NH3* → NH2* + H* on Mo(111) by harmonic transition-state theory on r²SCAN+rVV10//rev-vdW-DF2 (remark: the same calculation in rev-vdW-DF2 missed its lab check on barriers) → log10 of the forward rate constant in s⁻¹ at 200 °C 5.0, log10 of the forward rate constant in s⁻¹ at 300 °C 6.2, log10 of the forward rate constant in s⁻¹ at 400 °C 7.1, log10 of the reverse reaction rate per site in s⁻¹ at unit coverages and 300 °C -1.3, log10 of the reaction probability per gas-surface collision at 300 °C 0.0
reaction Ru(Me-amd)(CO)* → Ru(CO)* + Me-amd* on Ru(0001) precovered with 9.8 O per nm², 1.02 nm² cell, Me-amd: N,N'-dimethylacetamidinate by harmonic transition-state theory on RPBE//rev-vdW-DF2 (remark: DFT didn't follow the whole path) → log10 of the forward rate constant in s⁻¹ at 200 °C -12.3, log10 of the forward rate constant in s⁻¹ at 300 °C -8.3, log10 of the forward rate constant in s⁻¹ at 400 °C -5.5, log10 of the reverse reaction rate per site in s⁻¹ at unit coverages and 300 °C 0.8